## interstitial Cl in amorphous InGaZnO4 (cooled at 3 K/ps), charge -1, as a chloride ion, with Cl bonded to Ga at 2.47 Å, Zn at 2.79 Å, Zn at 2.81 Å
DFT-r2SCAN results
remark: a learned potential made the glass
highest harmonic vibrational frequency of the defect atoms (host fixed): 224 cm^-1
net atomic charge of that Cl from Bader analysis: -0.70 e